## amorphous InGaZnO4, O atom (bonded to 1 In, 1 Ga and 1 Zn; 3.22 Å from the defect) at an O vacancy (charge +2; the missing O was bonded to 1 In, 1 Ga and 1 Zn; nearest metals In at 2.2 Å, Ga at 2.4 Å, Zn at 2.7 Å, Zn at 2.8 Å and In at 3.2 Å)
LAK on r2SCAN geometries results
remark: such values missed their lab check; a learned potential made the glass; the sign means little, as η is near 1
¹⁷O NMR quadrupolar coupling parameter C_Q: 5.44 MHz

## amorphous multicomponent oxide with In, Ga and Zn cations in a mole ratio of 10:1:1, O atom (bonded to 2 In, 1 Ga and 1 Zn; 2.59 Å from the defect) at interstitial H (charge -1; as H on metal; nearest metals In at 1.9 Å, In at 2.0 Å, Ga at 2.8 Å, Ga at 3.0 Å and In at 3.1 Å)
r²SCAN results
remark: such values missed their lab check; a learned potential made the glass; usually not the lowest form at this charge
¹⁷O NMR quadrupolar coupling parameter C_Q: 3.38 MHz
η (EFG): 0.69

## amorphous multicomponent oxide with In, Ga and Zn cations in a mole ratio of 3:1:1, O atom (bonded to 2 In and 1 Ga; to 2 In and 2 Ga without the defect; 3.35 Å from the defect) at an O vacancy (charge 0; the missing O was bonded to 2 In and 1 Zn; nearest metals In at 2.0 Å, Zn at 2.1 Å, In at 2.6 Å, In at 2.7 Å and Ga at 3.4 Å)
LAK on r2SCAN geometries results
remark: such values missed their lab check; a learned potential made the glass; it may ionize in a larger cell
¹⁷O NMR quadrupolar coupling parameter C_Q: 4.18 MHz

## amorphous In-Ga-Zn oxide (In:Ga:Zn = 1:2:1), O atom (bonded to 1 In and 2 Ga; 2.83 Å from the defect) at interstitial H (charge -1; as a hydroxyl; nearest metals Ga at 2.4 Å, In at 2.5 Å, Ga at 2.8 Å, Ga at 2.9 Å and In at 3.0 Å)
HSE06 on r2SCAN geometries results
remark: such values missed their lab check; a learned potential made the glass; it may ionize in a larger cell; metals trap two of the electrons, and in HSE06 such forms are almost never as stable as charge +1; includes a lasting rearrangement of the glass
¹⁷O NMR quadrupolar coupling parameter C_Q: 5.22 MHz

## amorphous multicomponent oxide with In, Ga and Zn cations in a mole ratio of 4:2:3, O atom (bonded to 1 In, 1 Ga and 1 Zn at 1.89 to 2.08 Å), defect-free, melt-quenched sample 1
r²SCAN results
remark: such values missed their lab check; a learned potential made the glass
¹⁷O NMR quadrupolar coupling parameter C_Q: -2.15 MHz
η (EFG): 0.84

## amorphous multicomponent oxide with In, Ga and Zn cations in a mole ratio of 5:1:6, O atom (bonded to 3 In and 1 Zn; 3.16 Å from the defect) at interstitial H (charge -1; as a hydroxyl; nearest metals In at 2.6 Å, Zn at 2.6 Å, In at 2.7 Å, Zn at 2.7 Å and In at 2.8 Å)
HSE06 on r2SCAN geometries results
remark: such values missed their lab check; a learned potential made the glass; the structure isn't a minimum in HSE06; it may ionize in a larger cell; metals trap two of the electrons, and in HSE06 such forms are almost never as stable as charge +1; the sign means little, as η is near 1
¹⁷O NMR quadrupolar coupling parameter C_Q: 1.76 MHz

## a-In-Ga-O (cation ratio In:Ga = 3:1), O atom (bonded to 2 In and 1 Ga; 2.53 Å from the defect) at interstitial H (charge -1; as a hydroxyl; nearest metals In at 2.6 Å, In at 2.6 Å, In at 3.2 Å, Ga at 3.2 Å and In at 3.3 Å)
r²SCAN results
remark: such values missed their lab check; a learned potential made the glass; it may ionize in a larger cell; metals trap two of the electrons, and in HSE06 such forms are almost never as stable as charge +1; the sign means little, as η is near 1
¹⁷O NMR quadrupolar coupling parameter C_Q: 4.28 MHz
η (EFG): 0.93

## amorphous multicomponent oxide with In, Ga and Zn cations in a mole ratio of 4:1:1, O atom (bonded to 2 In and 1 Ga at 1.89 to 2.12 Å), defect-free, melt-quenched sample 2
r2SCAN with semicore states results
remark: such values missed their lab check; a learned potential made the glass
¹⁷O NMR quadrupolar coupling parameter C_Q: 5.25 MHz